| formula | symmetry | theory | result | expt. |
|---|---|---|---|---|
| Ca3Ga2Zn | P4/mmm | DFT (r2SCAN) | optical reflectivity R at 450 nm 57 %; optical reflectivity R at 550 nm 55 %; optical reflectivity R at 633 nm 65 %; optical reflectivity R at 650 nm 67 % | - |
| Ge4Nb3Y2 | P2_1/c | DFT (r2SCAN) | electric field gradient (EFG) Vzz at yttrium nuclei -2.52 ×10²¹ V/m²; asymmetry parameter η of the Y EFG tensor 0.49 | - |
| La3Mn2N3Si2 | I4/mmm | DFT (r2SCAN) | B0 115 GPa | - |
| CoSi64 | P-43m | DFT (r2SCAN) | electric field gradient (EFG) Vzz at cobalt nuclei -11.7 ×10²¹ V/m²; asymmetry parameter η of the Co EFG tensor 0.00; size of the Co NMR quadrupolar coupling CQ 119 MHz; highest NQR transition frequency for Co 25.5 MHz | - |
| C22H26O4 | P-1 | r2SCAN+rVV10 shifted to the HSE06 gap | computed absorption onset relative to the band gap 0.00 eV; energy at which direct absorption first reaches 10 per micrometre 3.60 eV; direct optical absorption coefficient α at λ = 589 nm 0.00 per μm; theoretical maximum power conversion efficiency of a 0.5 μm thick solar cell from direct absorption 0.9 % | - |
| NbNiRuGa | I-4m2 | DFT (r2SCAN) | 4d-projected electron count per Nb site in the occupied bands 4.2; mean energy of the filled niobium 4d states measured from the Fermi level -3.14 eV; 3d-projected electron count per Ni site in the occupied bands 8.8; mean energy of the filled nickel 3d states measured from the Fermi level -2.31 eV; 4d-projected electron count per Ru site in the occupied bands 7.4; mean energy of the filled ruthenium 4d states measured from the Fermi level -2.77 eV | - |
| NaAg2SbCl8 | P-1 | r2SCAN+rVV10 | electric field gradient (EFG) Vzz at sodium nuclei -1.45 ×10²¹ V/m²; asymmetry parameter η of the Na EFG tensor 0.41; size of the Na NMR quadrupolar coupling CQ 3.64 MHz; highest NQR transition frequency for Na 1.87 MHz; electric field gradient (EFG) Vzz at silver nuclei 9.78 ×10²¹ V/m²; asymmetry parameter η of the Ag EFG tensor 0.50 | - |
| HfMnGe | P-62m | DFT (r2SCAN) | magnitude of the spin contribution to the hafnium magnetic moment in the presence of SOC 0.30 μB; magnitude of the spin contribution to the manganese magnetic moment in the presence of SOC 3.34 μB; net spin moment with SOC 2.82 μB per formula unit | - |
| GaInRh | P-62m | DFT (r2SCAN) | 4s-projected electron count per Ga site in the occupied bands 1.1; mean energy of the filled gallium 4s states measured from the Fermi level -6.60 eV; 4p-projected electron count per Ga site in the occupied bands 2.0; mean energy of the filled gallium 4p states measured from the Fermi level -3.88 eV | - |
| F5NaRu | C2/c | r2SCAN shifted to the HSE06 gap | long-wavelength refractive index 1.62; optical permittivity ε_opt 2.61; n(589 nm) 1.66; long-wavelength Δn 0.082; birefringence (λ = 589 nm) 0.140; reciprocal dispersive power 16 | - |
| Cl9Cs3Fe2 | P6_3/mmc | r2SCAN+U+rVV10 | energy separation to the next valence band of the same spin 0.00 eV | - |
| Al3C3Lu | P6_3/mmc | DFT (r2SCAN) | shear modulus 152 GPa; Young's modulus E 353 GPa; Poisson ratio 0.16; calculated density 5.73 g/cm^3; inverse volume compressibility 172 GPa; universal anisotropy 0.03 | - |
| AgBr6NaPu | P-31c | r2SCAN+U | formation enthalpy -1.38 eV per atom | - |
| O10Re2Yb3 | C2/m | DFT (r2SCAN) | 2p-projected electron count per O site in the occupied bands 4.8; mean energy of the filled oxygen 2p states measured from the Fermi level -4.50 eV | - |
| Cu2KSSe | I4mm | DFT (r2SCAN) | atomic volume 20.2 Å3/atom | - |
| PdC10N2H8Br2Cl2 | P-1 | r2SCAN+rVV10 | formation enthalpy -0.10 eV per atom | - |
| Cd2F8Rh | C2/m | DFT (r2SCAN) | average Bader volume of Cd 13.5 Å3; average Bader volume of Rh 10.4 Å3; average Bader volume of F 13.2 Å3 | - |
| PdPt6In | P4/mmm | DFT (r2SCAN) | DOS at the Fermi level 1.07 per eV per atom | - |
| Ge2HfMn2 | I4/mmm | DFT (r2SCAN) | (ρλ)_max (worst transport axis) 16.3 ×10⁻¹⁶ Ω m²; transport spin polarization Pt 28 % | - |
| AcK2PuSe4 | P2/m | r2SCAN+rVV10 | effective density of states for holes at T = 300 K 9.3e+19 per cm³; energy separation to the next valence band of the same spin 0.02 eV; energy offset to the valence-band maximum of the other spin channel 1.11 eV | - |
| Sr2YPt9 | R-3m | DFT (r2SCAN) | optical reflectivity R at 450 nm 55 %; optical reflectivity R at 550 nm 59 %; optical reflectivity R at 633 nm 62 %; optical reflectivity R at 650 nm 63 % | - |
| AuHgO2 | P-1 | DFT (r2SCAN) | formation energy relative to the convex hull 55 meV per atom; cohesive energy of the solid 2.64 eV per atom; calculated density 11.82 g/cm^3; spin-orbit-corrected formation energy per atom -0.256 eV per atom | - |
| CeNa2Pa2Se6 | C2/m | r2SCAN+rVV10 | formation energy relative to the convex hull 73 meV per atom; cohesive energy of the solid 4.98 eV per atom; calculated density 5.87 g/cm^3; spin-orbit-corrected formation energy per atom -1.656 eV per atom | - |
| B2Nb3 | P4/mbm | DFT (r2SCAN) | computed band gap 0.00 eV | band gap = 0 eV (metallic, no gap) |
| CuSe3Y4 | I4/mmm | DFT (r2SCAN) | computed band gap 0.00 eV | - |
| Ag5Ga7 | C2/m | DFT (r2SCAN) | computed band gap 0.00 eV | - |
| Cu4Mg11Zn9 | Cmmm | DFT (r2SCAN) | mean Bader charge on magnesium atoms 1.53 e; mean Bader charge on copper atoms -1.50 e; mean Bader charge on zinc atoms -1.20 e | - |
| Au3Y2Zn | Fmmm | DFT (r2SCAN) | formation enthalpy -0.80 eV per atom | - |
| GaKO6Ti2 | C2/c | DFT (r2SCAN) | closest Ti–O contact distance 1.79 Å; closest Ga–O contact distance 1.82 Å; closest K–O contact distance 2.70 Å | - |
| NbSbO4 | Pna21 | DFT (r2SCAN) | b-axis electron effective mass 3.0 mₑ; electron effective mass along c 5.0 mₑ; a-axis electron effective mass 7.2 mₑ | - |
| GaMnSe3 | Cmc2_1 | r2SCAN+rVV10 | d ln M/d ln V 0.18; inverse volume compressibility 31.9 GPa | - |
| BaBiSn2 | Cmcm | r2SCAN+rVV10 | electric field gradient (EFG) Vzz at barium nuclei -2.97 ×10²¹ V/m²; asymmetry parameter η of the Ba EFG tensor 0.61; size of the Ba NMR quadrupolar coupling CQ 16.9 MHz; highest NQR transition frequency for Ba 8.98 MHz; electric field gradient (EFG) Vzz at tin nuclei -15.5 ×10²¹ V/m²; asymmetry parameter η of the Sn EFG tensor 0.57 | - |